DD-RSH-CAM predicts that silver in an interstitial position (Ag_i) in cubic yttrium(III) oxide (space group Ia-3, cubic) has a nearest-neighbour Ag–O distance, charge state +3 of 2.20 Å, a nearest-neighbour Ag–O distance, charge state +2 of 2.20 Å and a nearest-neighbour Ag–O distance, charge state +1 of 2.37 Å.
r2SCAN+rVV10 gives the reaction O-H* + MoO2Cl2 → O-MoO2Cl* + HCl at a full inhibitor layer of trimethoxy(propyl)silane (bound by Si(nPr)(OMe)3 + H* → SiC5H13O2* + CH4O; 2.5 per nm²), less one molecule per cell, on amorphous HfO2 with 6.7 OH/nm² (1.19 nm² cell) (remark: not checked against measurements; an unconfirmed saddle; one patch of a glass that a learned potential made) a transition-state energy relative to the separated reactants of -0.70 eV, an activation barrier from the adsorbed state of 0.82 eV and a shift of the transition-state energy by the inhibitor, inhibited less uninhibited surface, each at its best site of 0.42 eV.
HSE06 on r2SCAN geometries predicts that a Zn atom (neighbours O at 1.91, 1.95, 1.97 and 2.07 Å; nearest metal Ga at 2.98 Å; 3.6 Å from the defect) at an O vacancy holding one H (charge 0; as H on metal; the missing O was bonded to 2 Ga and 1 Zn; nearest metals Zn at 1.6 Å, Ga at 1.9 Å, Ga at 2.2 Å, Zn at 3.3 Å and Zn at 3.6 Å) in Ga-Zn-O in the amorphous phase (Ga:Zn at. ratio 2:1) (remark: not checked against measurements; a learned potential made the glass; the isotropic part lacks core polarization; this form is never the stable one in HSE06) has a ⁶⁷Zn Fermi contact coupling constant of -9.3 MHz, a smallest-magnitude principal value of the ⁶⁷Zn hyperfine tensor of -8.7 MHz, a zinc-67 principal hyperfine parameter A of intermediate magnitude of -9.4 MHz and a largest-magnitude principal value of the ⁶⁷Zn hyperfine tensor of -9.7 MHz.
rev-vdW-DF2 predicts that an adsorbate layer of NH on NiSi2(111) with Si termination (1.15 nm² cell) (remark: not checked against measurements; the surface itself rearranges; lies above a mixture of thinner and denser layers in rev-vdW-DF2) has an average formation energy per adsorbate with respect to NH3 and H2 gases, 5.2 adsorbates/nm² of 0.10 eV and an average formation energy per adsorbate with respect to NH3 and H2 gases, 7.8 adsorbates/nm² of 0.07 eV.
scalar-relativistic LDA predicts that the Ag + Tl system (two neutral atoms in free space) (lowest electronic state found, classical scattering by the repulsive part of the potential, by centre-of-mass energy) (remark: not checked against measurements) has a cross section for momentum transfer at an energy of 100 eV of 5.75 Å², a cross section for momentum transfer at an energy of 300 eV of 3.78 Å², a cross section for momentum transfer at an energy of 1000 eV of 2.17 Å² and a cross section for momentum transfer at an energy of 3000 eV of 1.22 Å².
rev-vdW-DF2 gives SiH2N(C(CH3)(NCH3))(CH3) on NiSi(111) with mixed Ni–Si termination (remark: this method missed its lab check) a formation energy ΔEf with respect to gaseous CH4, NH3, SiH4 and H2 of 1.74 eV.
r2SCAN ΔSCF gives an In atom (neighbours O at 2.13, 2.17, 2.17, 2.17, 2.22 and 2.27 Å; nearest metal Zn at 2.91 Å) in amorphous In-Ga-Zn oxide (In:Ga:Zn = 3:1:2) (defect-free, quenched sample 2) (remark: not checked against measurements; a learned potential made the glass) an indium 3d core-level binding energy minus its mean value in the film without defects of -0.23 eV.
r2SCAN + Boltzmann transport with a constant mean free path predicts that HfSn (space group P213) (r2SCAN structure) (remark: this method missed its lab check; the lattice has imaginary phonons at 295 K in one or more functionals) has a Hall carrier density at 295 K from the absolute value of the average Hall coefficient of 3.20 ×10²² cm⁻³ and a μ_Hall/ℓ (T = 295 K, MFP ℓ in nm) of 1.25 cm2/V·s.
ωB97M-V//ωB97X-D3(BJ) gives the gas-phase dissociation CMe⁺ → C + CH3⁺ (remark: not checked against measurements) a reaction energy for dissociation at 0 K of 5.19 eV.
optB86b-vdW on r2SCAN geometries predicts that dissolved Co in Ir (space group Fm-3m) (remark: the same calculation in r2SCAN missed its lab check on differences between solutes) has a Q_vac (equilibrium, from the most stable site) of 4.08 eV.
r2SCAN on HSE06 geometries predicts that the oxygen–zinc complex (O_i–Zn_Si) in silicon (charge -1, spin 1/2, about Cs symmetry) has a net unpaired spin on all oxygen atoms combined of 0.04 electrons, a net unpaired spin on all silicon atoms combined of 0.82 electrons and a net unpaired spin on all zinc atoms combined of 0.14 electrons.
r2SCAN gives an In atom (bonded to 5 O; 2.68 Å from the defect) at an O vacancy (charge +2; the missing O was bonded to 1 In and 3 Zn; nearest metals Zn at 2.2 Å, Zn at 2.6 Å, In at 2.7 Å, Zn at 2.7 Å and Zn at 3.3 Å) in non-crystalline In–Ga–Zn oxide with [In]:[Ga]:[Zn] = 3:1:1 (remark: such values missed their lab check, which had only other elements; a learned potential made the glass; the sign means little, as η is near 1) a nuclear quadrupole interaction constant C_Q(¹¹⁵In) of -298 MHz and a quadrupolar asymmetry parameter ηQ of 0.96.
ωB97M-V without VV10//ωB97X-D3(BJ) gives gaseous WF2Cl4 (name: tetrachlorodifluorotungsten) (remark: not checked against measurements) an isotropic static electronic polarizability of 16.7 Å3.
r2SCAN+rVV10//rev-vdW-DF2 gives *CH3CH(CH3)CH3 → *CH3CH(CH2)CH3 + *H on the Al/Ir-terminated IrAl(110) facet (remark: not checked against measurements) an energy change of the surface reaction, each species adsorbed on its own of -0.01 eV.
RPBE ΔSCF on r2SCAN+rVV10 geometries gives an N atom (bonded to 2 C and Si, and to Al of the surface; one of 2 alike) of intact adsorbed SiH(NMe2)3 on pristine NiAl(110) (coverage 1.08 per nm²) (remark: its lab check passed, but had no case like this; at best metastable, as a reacted form is lower; the hole is probably overscreened in this small cell) a N 1s core-level binding energy (CLBE, Fermi-level reference, aligned to one measured peak) of 399.89 eV.
r2SCAN+rVV10 predicts that a surface Ru atom (bonded to 9 Ru, and to Si of the adsorbate; level with the adsorbate-free surface's top heavy atom) beside reacted SiCl4 (split into Cl3Si (on Ru) and Cl (on Ru)) on bare Ru(0001) (coverage 0.99 per nm²) (remark: other products may be lower) has a Ru-Ru bond length (min) of 2.58 Å, a maximum Ru–Ru bond length of 2.75 Å and a surface–adsorbate Ru–Si bond length of 2.29 Å.
ωB97M-V/SMD//B3LYP-D4 with no outer waters predicts that [Ge(C3H2O4)(OH)3(H2O)]- in aqueous media (distorted octahedral, singlet, ligand bound by 2 carboxyl O; ligand, in any protonation state: malonate) has a smallest Ge–O_carboxyl WBI of 0.47, a greatest Wiberg BO of any Ge–O(carboxy) bond of 0.48, a Ge-OH bond order (Wiberg) of 0.66 and a Wiberg bond index (WBI) of the Ge–water bond of 0.24.
r2SCAN predicts that a near-interface N dangling bond back-bonded to two Si and one Ga for Si3N4 on polar Al0.25Ga0.75N faces (1.4 Å into the amorphous Si3N4 from interface 1, the metal face, (0001), of Al0.25Ga0.75N against Si3N4, Fermi level at the VBM of Al0.25Ga0.75N, against H2 molecules) (remark: one site in one model; not checked against measurements) has a formation energy starting from the H-saturated site, charge state q = -1 of 2.84 eV.
r2SCAN+rVV10 predicts that pyrrole adsorbed on bare α-MoO3(010) (coverage 0.77 per nm², intact) (remark: the gap nearly closes, so it's sensitive to the cell and method) has a deformation energy of the substrate of 0.03 eV, a deformation energy of the adsorbate of 0.03 eV, an interaction energy of the deformed adsorbate and surface of -0.56 eV and a nonlocal vdW term of the adsorption energy of -0.21 eV.
B2GP-PLYP-D3(BJ)//ωB97X-D3(BJ) predicts that gaseous IrOF2⁺ (singlet, cation of: difluorooxoiridium) has an electronic energy difference (triplet minus singlet) of 0.58 eV.
ωB97X-D3(BJ) gives gaseous SbMe (name: methylantimony) a Sb Hirshfeld charge of 0.10 e, a sum of Hirshfeld atomic charges over the CH3 ligand of -0.10 e, a net Hirshfeld spin population at the Sb site of 1.88 and a CH3 spin population (Hirshfeld) of 0.12.
LAK ΔSCF on r2SCAN geometries predicts that a Ga atom (neighbours O at 1.82, 1.85 and 1.88 Å; H at 1.57 Å; nearest metal Ga at 2.98 Å; 1.57 Å from the defect) at interstitial H (charge -1; as H on metal; nearest metals Ga at 1.6 Å, Ga at 2.3 Å, In at 2.5 Å, Ga at 3.0 Å and Ga at 3.2 Å) in a-InGaZnO4 (cooling rate 270 K/ps) (remark: not checked against measurements; a learned potential made the glass; usually not the lowest form at this charge; without the cell's charged background, about 0.2 eV higher per unit of positive charge) has a gallium 2p core-level binding energy minus its mean value in the film without defects of -0.12 eV.
r2SCAN+rVV10 gives a Cl atom (bonded to Al and 2 Ru of the surface) of reacted HCl (split into Cl (on Al and Ru) and H (on Ru)) on pristine RuAl(110) (coverage 1.00 per nm²) (remark: other products may be lower) a length of the Cl-Al bond to the substrate of 2.42 Å, a minimum adsorbate–substrate bond length d(Cl–Ru) of 2.48 Å, a d_max(Cl–Ru) to the surface of 2.50 Å and a z − z(top heavy atom of the adsorbate-free surface) of 1.9 Å.
transition-state theory on CCSD(T)//PBE0-D3(BJ) gives the gas-phase reaction SiMe(NMe2)3 + NH3 → Si(NH2)(NMe2)3 + CH4 (remark: not checked against measurements; the barrier from the reactants' complex may be much higher) a log10 of the effective first-order rate constant in s⁻¹ for 100 Pa of coreactant at 200 °C of -24.1, a log10 of the effective first-order rate constant in s⁻¹ for 100 Pa of coreactant at 300 °C of -19.6 and a log10 of the effective first-order rate constant in s⁻¹ for 100 Pa of coreactant at 400 °C of -16.3.